First-principles data

Calculations on KSrSb (space group P63/mmc) with r²SCAN+SOC yield a harmonic mean of the directional hole effective masses of 0.194 m_e.

Calculations on Cd5SSe4 (space group I-4m2) with r²SCAN+rVV10 yield a harmonic mean of the directional hole effective masses of 0.267 m_e.

Calculations on an ultrathin sheet of As2S2Se (space group P21/c) (thickness of 2 layers) with LDA yield a harmonic mean of the directional hole effective masses of 1.423 m_e.

With r²SCAN+D3(BJ), we obtain for Al3InO6 (space group C2/m) a harmonic mean of the directional hole effective masses of 2.287 m_e.

Calculations on GaAl5SbAs5 (space group Pmm2) with PBEsol yield a harmonic mean of the directional hole effective masses of 0.230 m_e.

Calculations on CsHSe (space group R3m) with PBEsol yield a harmonic mean of the directional hole effective masses of 0.818 m_e, a G_H of 3.25 GPa, a Hill Young's modulus E_H of 8.82 GPa, a c11 of 21.12 GPa and a c12 of 10.41 GPa.

Calculations on MgCd3Se4 (space group P-43m) with PBEsol yield a harmonic mean of the directional hole effective masses of 0.242 m_e and a mixing energy relative to CdSe and MgSe in the F-43m structure of 2.068 meV atom⁻¹.

Calculations on an ultrathin sheet of ZrSe2 (zirconium diselenide) (space group R-3m) (thickness of 3 layers) with r²SCAN+D3(BJ) yield a harmonic mean of the directional hole effective masses of 0.203 m_e.

With revTPSS, we obtain for Pb5S2SeTe2 (space group Imm2) a harmonic mean of the directional hole effective masses of 0.135 m_e.

With HSE06, we obtain for Mg3CdSe4 (space group P-43m) a harmonic mean of the directional hole effective masses of 0.468 m_e and a mixing energy relative to CdSe and MgSe in the F-43m structure of 0.750 meV atom⁻¹.

With r²SCAN, we obtain for NiVO4 (space group C2/c) (remark: doubtful) a harmonic mean of the directional hole effective masses of 2.482 m_e.

Calculations on Rb2KV3Cl18 (space group Imm2) with r²SCAN (remark: doubtful) yield a harmonic mean of the directional hole effective masses of 1.647 m_e.

Calculations on orthorhombic potassium niobate with EV93 (remark: doubtful) yield a harmonic mean of the directional hole effective masses of 1.723 m_e.

With r²SCAN+SOC, we obtain for CaTiIrGa (space group F-43m) (remark: doubtful) a harmonic mean of the directional hole effective masses of 0.960 m_e.

Calculations on an ultrathin sheet of Pt2SSe2Te (space group P21) (thickness of 4 layers) with rVV10 (remark: doubtful: the gap is so narrow that the bands may be inverted) yield a harmonic mean of the directional hole effective masses of 0.906 m_e.

With AK13, we obtain for GaIn4BP6 (space group Cm) a harmonic mean of the directional hole effective masses of 0.327 m_e.

With BEEF-vdW, we obtain for an ultrathin sheet of InSbTe3 (space group Pnma) (thickness of 4 layers) a harmonic mean of the directional hole effective masses of 0.395 m_e.

Calculations on Cs2CoSe2F (space group P-3m1) with PBEsol (remark: doubtful) yield a harmonic mean of the directional hole effective masses of 2.056 m_e.

With EV93, we obtain for an ultrathin sheet of ScSeCl (space group Pmmn) (thickness 1 layer) a harmonic mean of the directional hole effective masses of 0.389 m_e.

Calculations on ScSb3Se4Te2 (space group Cm) with LDA yield a harmonic mean of the directional hole effective masses of 0.838 m_e.

Calculations on SrV2O6 (strontium metavanadate) (space group C2/m) with HSE06 yield a harmonic mean of the directional hole effective masses of 1.609 m_e.

Calculations on K2AgAuS2 (space group C2/m) with r²SCAN yield a harmonic mean of the directional hole effective masses of 0.983 m_e.

Calculations on a sheet of AgBSe2 (space group P-1) (1 layer) with r²SCAN+rVV10 yield a harmonic mean of the directional hole effective masses of 1.825 m_e.

With GLLB-SC, we obtain for Cd2SiGeP4 (space group I-4) a harmonic mean of the directional hole effective masses of 0.298 m_e.